Simulation summary

According to a learned potential, harmonic, on a structure that the potential relaxed and DFT didn't, tetragonal KN4Nb2Rb (space group I-4, #82) has a lowest Γ-point optical phonon frequency from a machine-learned potential (negative if imaginary) of 77 cm⁻¹, a ML-potential frequency of the top Gamma-point phonon excluding the LO shift of 1003 cm⁻¹, a minimum phonon frequency over cell-doubling q-points with a machine-learned interatomic potential (negative values denote imaginary frequencies) of -23 cm⁻¹, a frequency of the most unstable phonon mode with a machine-learned interatomic potential (negative, or 0 if all modes are stable) of -23 cm⁻¹ and a maximum phonon frequency (machine-learning potential) of 1003 cm⁻¹. According to PET-MAD, harmonic (on a structure that the potential relaxed and DFT didn't), PbThF8 (space group P422) has a lowest Γ-point optical phonon frequency from a machine-learned potential (negative if imaginary) of -63 cm⁻¹, a ML-potential frequency of the top Gamma-point phonon excluding the LO shift of 588 cm⁻¹, a minimum phonon frequency over cell-doubling q-points with a machine-learned interatomic potential (negative values denote imaginary frequencies) of -33 cm⁻¹, a frequency of the most unstable phonon mode with a machine-learned interatomic potential (negative, or 0 if all modes are stable) of -63 cm⁻¹ and a maximum phonon frequency (machine-learning potential) of 588 cm⁻¹. According to PET-MAD, harmonic, on a structure that the potential relaxed and DFT didn't, tetragonal PtSi39 (space group I-4, #82) (element: Pt) has a lowest Γ-point optical phonon frequency from a machine-learned potential (negative if imaginary) of 79 cm⁻¹, a ML-potential frequency of the top Gamma-point phonon excluding the LO shift of 500 cm⁻¹, a minimum phonon frequency over cell-doubling q-points with a machine-learned interatomic potential (negative values denote imaginary frequencies) of 70 cm⁻¹, a frequency of the most unstable phonon mode with a machine-learned interatomic potential (negative, or 0 if all modes are stable) of 0 cm⁻¹, a maximum phonon frequency (machine-learning potential) of 500 cm⁻¹ and an average phonon frequency from a machine-learning interatomic potential of 320 cm⁻¹. According to a learned potential, harmonic, on a structure that the potential relaxed and DFT didn't, hexagonal strontium nickelate (space group P6_3/mmc, #194) has a lowest Γ-point optical phonon frequency from a machine-learned potential (negative if imaginary) of -37 cm⁻¹, a ML-potential frequency of the top Gamma-point phonon excluding the LO shift of 687 cm⁻¹, a minimum phonon frequency over cell-doubling q-points with a machine-learned interatomic potential (negative values denote imaginary frequencies) of -71 cm⁻¹, a frequency of the most unstable phonon mode with a machine-learned interatomic potential (negative, or 0 if all modes are stable) of -71 cm⁻¹ and a maximum phonon frequency (machine-learning potential) of 687 cm⁻¹. According to a learned potential, harmonic, on a structure that the potential relaxed and DFT didn't, HfZr2 (space group C2/m) has a lowest Γ-point optical phonon frequency from a machine-learned potential (negative if imaginary) of 65 cm⁻¹, a ML-potential frequency of the top Gamma-point phonon excluding the LO shift of 202 cm⁻¹, a minimum phonon frequency over cell-doubling q-points with a machine-learned interatomic potential (negative values denote imaginary frequencies) of 35 cm⁻¹, a frequency of the most unstable phonon mode with a machine-learned interatomic potential (negative, or 0 if all modes are stable) of 0 cm⁻¹, a maximum phonon frequency (machine-learning potential) of 212 cm⁻¹ and an average phonon frequency from a machine-learning interatomic potential of 130 cm⁻¹. At the a learned potential, harmonic, on a structure that the potential relaxed and DFT didn't level, trigonal P2Pd2Zr (space group P-3m1, #164) shows a lowest Γ-point optical phonon frequency from a machine-learned potential (negative if imaginary) of 119 cm⁻¹, a ML-potential frequency of the top Gamma-point phonon excluding the LO shift of 331 cm⁻¹, a minimum phonon frequency over cell-doubling q-points with a machine-learned interatomic potential (negative values denote imaginary frequencies) of 68 cm⁻¹, a frequency of the most unstable phonon mode with a machine-learned interatomic potential (negative, or 0 if all modes are stable) of 0 cm⁻¹, a maximum phonon frequency (machine-learning potential) of 375 cm⁻¹ and an average phonon frequency from a machine-learning interatomic potential of 201 cm⁻¹. At the PET-MAD, harmonic, on a structure that the potential relaxed and DFT didn't level, tetragonal CsPRh (space group P4/nmm, #129) shows a lowest Γ-point optical phonon frequency from a machine-learned potential (negative if imaginary) of 41 cm⁻¹, a ML-potential frequency of the top Gamma-point phonon excluding the LO shift of 376 cm⁻¹, a minimum phonon frequency over cell-doubling q-points with a machine-learned interatomic potential (negative values denote imaginary frequencies) of -10 cm⁻¹, a frequency of the most unstable phonon mode with a machine-learned interatomic potential (negative, or 0 if all modes are stable) of -10 cm⁻¹ and a maximum phonon frequency (machine-learning potential) of 376 cm⁻¹. According to a learned potential, harmonic, on a structure that the potential relaxed and DFT didn't, monoclinic Gd4K6O9 (space group P2/m, #10) has a lowest Γ-point optical phonon frequency from a machine-learned potential (negative if imaginary) of 35 cm⁻¹, a ML-potential frequency of the top Gamma-point phonon excluding the LO shift of 485 cm⁻¹, a minimum phonon frequency over cell-doubling q-points with a machine-learned interatomic potential (negative values denote imaginary frequencies) of 16 cm⁻¹, a frequency of the most unstable phonon mode with a machine-learned interatomic potential (negative, or 0 if all modes are stable) of 0 cm⁻¹, a maximum phonon frequency (machine-learning potential) of 505 cm⁻¹ and an average phonon frequency from a machine-learning interatomic potential of 233 cm⁻¹. At the PET-MAD, harmonic (on a structure that the potential relaxed and DFT didn't) level, hexagonal AlLaO9Si3 (space group P-6c2, #188) shows a lowest Γ-point optical phonon frequency from a machine-learned potential (negative if imaginary) of 79 cm⁻¹, a ML-potential frequency of the top Gamma-point phonon excluding the LO shift of 1102 cm⁻¹, a minimum phonon frequency over cell-doubling q-points with a machine-learned interatomic potential (negative values denote imaginary frequencies) of 35 cm⁻¹, a frequency of the most unstable phonon mode with a machine-learned interatomic potential (negative, or 0 if all modes are stable) of 0 cm⁻¹, a maximum phonon frequency (machine-learning potential) of 1125 cm⁻¹ and an average phonon frequency from a machine-learning interatomic potential of 490 cm⁻¹. At the a learned potential, harmonic, on a structure that the potential relaxed and DFT didn't level, trigonal AgNaO4Sc2 (space group P-3m1, #164) shows a lowest Γ-point optical phonon frequency from a machine-learned potential (negative if imaginary) of 65 cm⁻¹, a ML-potential frequency of the top Gamma-point phonon excluding the LO shift of 693 cm⁻¹, a minimum phonon frequency over cell-doubling q-points with a machine-learned interatomic potential (negative values denote imaginary frequencies) of 21 cm⁻¹, a frequency of the most unstable phonon mode with a machine-learned interatomic potential (negative, or 0 if all modes are stable) of 0 cm⁻¹, a maximum phonon frequency (machine-learning potential) of 732 cm⁻¹ and an average phonon frequency from a machine-learning interatomic potential of 334 cm⁻¹. According to a learned potential, harmonic, on a structure that the potential relaxed and DFT didn't, Ni6Si2B (space group P-62m) has a lowest Γ-point optical phonon frequency from a machine-learned potential (negative if imaginary) of 158 cm⁻¹, a ML-potential frequency of the top Gamma-point phonon excluding the LO shift of 584 cm⁻¹, a minimum phonon frequency over cell-doubling q-points with a machine-learned interatomic potential (negative values denote imaginary frequencies) of 20 cm⁻¹, a frequency of the most unstable phonon mode with a machine-learned interatomic potential (negative, or 0 if all modes are stable) of 0 cm⁻¹, a maximum phonon frequency (machine-learning potential) of 647 cm⁻¹ and an average phonon frequency from a machine-learning interatomic potential of 259 cm⁻¹.